Computed values

| crystal | symmetry | case | theory | remark | smallest-magnitude principal value of the ²⁹Si hyperfine tensor [MHz] | intermediate-magnitude principal value of the ²⁹Si hyperfine tensor [MHz] | ²⁹Si HF tensor principal value Aii (largest in magnitude) [MHz] |
|---|---|---|---|---|---|---|---|
| Si (silicon) | - | complex formed by Cr at an interstitial site and Zn at a substitutional site, charge -1, spin 5/2, about C3v symmetry, nucleus: Si with 4 Si at 2.32 to 2.41 Å and 1 Cr at 2.51 Å, 2.51 Å from the atom with the most spin, mean of 3 alike | HSE06 hybrid DFT | the isotropic part lacks core polarization | 8.88 | 9.57 | 11.2 |
| 3C-silicon carbide | F-43m | Ag-for-Si substitution, 3C polytype, charge 0, spin 3/2, about Td symmetry, nucleus: Si with 4 C at 1.85 to 1.89 Å, 3.12 Å from the atom with the most spin, mean of 12 alike | HSE06 hybrid DFT | the isotropic part lacks core polarization | 5.59 | 6.15 | 6.33 |